Calculated properties

* α-cristobalite SiO2(101) with 4.9 single silanols per nm², band of the Si-O stretch of OH bonded to Ru and Si (one mode per cell) at the reacting site after the step O-Ru(C5H5)* + HCOOH → O-Ru(O2CH)* + CpH (earlier: RuCp2 binds at O-H and loses Cp as CpH), 1.6 nm² cell: rev-vdW-DF2 (remark: the product may have lower forms) d$_{avg}$ of the bonds involved in the stretching mode 1.697 Å
* Ru(0001) covered by a quarter monolayer of hcp-hollow O in a (2×2) structure, band of the antisymmetric Ru-C stretch of CH bonded to two C and Ru (mixed with the skeletal bend at CH bonded to two C and Ru; the higher in wavenumber of 2 such; one mode per cell) at the reacting site after the step RuCp2 → C10H9Ru* + H* (RuCp2 dissociates at a C-H bond of a ring), supercell cross-section 1.0 nm²: r²SCAN+rVV10 (remark: the product may have lower forms) d$_{avg}$ of the bonds involved in the stretching mode 2.171 Å, longitudinal Cartesian force constant between the bonded atoms 6.4 eV/Å², contribution of the assigned motion to the band 48 %
* hydroxylated monoclinic HfO2(-111), with 2.3 terminal OH and 2.3 bridging OH per nm², band of the Ru-C stretch of CH bonded to two C and Ru (mixed with the antisymmetric Hf-O stretch of O bonded to three Hf and Ru; symmetric Hf-O stretch of O bonded to two Hf and Ru; one mode per cell) at the reacting site after the step O-H* + RuCp2 → O-Ru(C5H5)* + CpH, 1.3 nm² cell: r²SCAN+rVV10 (remark: the product may have lower forms) d$_{avg}$ of the bonds involved in the stretching mode 2.144 Å, longitudinal Cartesian force constant between the bonded atoms 7.6 eV/Å²
* InGaZnO$_4$ (amorphous, surface OH: 6.9 nm⁻²), band of the In-O stretch of OH bonded to In and Zn (mixed with the Al-O stretch of O bonded to Al, Ga and In; Ga-O stretch of O bonded to Al, Ga and In; 2 modes per cell) at the reacting site after the step O-H* + O-AlMe2* → (O)2AlMe* + CH4 (earlier: AlMe3 monomer binds at O-H and loses Me as CH4), supercell cross-section 1.2 nm²: rev-vdW-DF2 (remark: one small patch, and a learned potential made the glass; the product may have lower forms) d$_{avg}$ of the bonds involved in the stretching mode 2.086 Å
* In$_2$O$_3$(111) (bixbyite, hydroxylated, 3.4 bridging OH/nm²), band of the In-O stretch of O bonded to In and Mo (mixed with the Mo-Cl stretch of Cl bonded to Mo; one mode per cell) at the reacting site after the step O-H* + MoO2Cl2 → O-MoO2Cl* + HCl, supercell cross-section 1.8 nm²: DFT-PBEsol (remark: the product may have lower forms) d$_{avg}$ of the bonds involved in the stretching mode 2.320 Å
* hydroxylated (0001) surface of α-Al$_2$O$_3$ at a bridging OH coverage of 15.3 nm⁻², band of the symmetric C-H stretch of CH3 bonded to N (2 modes per cell) at the reacting site before the step O-H* + O-SiMe2(NMe2)* → (O)2SiMe2* + HNMe2 (earlier: SiMe2(NMe2)2 binds at O-H and loses NMe2 as HNMe2), supercell cross-section 1.4 nm²: DFT-PBEsol d$_{avg}$ of the bonds involved in the stretching mode 1.111 Å
* Si(100)-(2×1)-H phase with all dimers doubly occupied as H–Si–Si–H, band of the antisymmetric C-H stretch of CH3 bonded to N (the lower in wavenumber of 2 such; 2 modes per cell) at the reacting site after the step Si-H* + Mo(NtBu)2(NMe2)2 → Si-Mo(NtBu)2(NMe2)* + HNMe2, supercell cross-section 1.2 nm²: r²SCAN+rVV10 (remark: the product may have lower forms) d$_{avg}$ of the bonds involved in the stretching mode 1.099 Å, longitudinal Cartesian force constant between the bonded atoms 28.1 eV/Å²
* a-Si$_3$N$_4$ surface (4.3 NH$_2$ nm⁻², 4.3 NH nm⁻²), band of the antisymmetric N-H stretch of NH2 bonded to Si (the higher in wavenumber of 2 such; one mode per cell) at the reacting site before the step N-H* + HfCl4 → N-HfCl3* + HCl, supercell cross-section 1.2 nm²: DFT-PBEsol (remark: one small patch, and a learned potential made the glass) d$_{avg}$ of the bonds involved in the stretching mode 1.022 Å
* adsorbate-free Mo(110), band of the symmetric Mo-B stretch of B bonded to four Mo (one mode per cell) at the reacting site after the step BH3 → BH2* + H*, supercell cross-section 1.1 nm²: r²SCAN+rVV10 (remark: the product may have lower forms) d$_{avg}$ of the bonds involved in the stretching mode 2.349 Å, longitudinal Cartesian force constant between the bonded atoms 5.5 eV/Å²
* Ir(111) with 0.25 ML of O in fcc hollows, (2×2), band of the C-C stretch of CH bonded to two C and Ir (mixed with the bend of CH bonded to two C and Ir; the higher in wavenumber of 2 such; one mode per cell) at the reacting site after the step RuCp2 → Ru(C5H5)* + C5H5*, supercell cross-section 1.0 nm²: rev-vdW-DF2 (remark: the product may have lower forms) d$_{avg}$ of the bonds involved in the stretching mode 1.429 Å
* bare InP(110), band of the antisymmetric C-H stretch of CH3 bonded to N (the lower in wavenumber of 2 such; one mode per cell) at the reacting site after the step SiMe3(NMe2) → SiMe3* + NMe2*, supercell cross-section 1.5 nm²: r²SCAN+rVV10 (remark: the product may have lower forms) d$_{avg}$ of the bonds involved in the stretching mode 1.104 Å, longitudinal Cartesian force constant between the bonded atoms 26.5 eV/Å²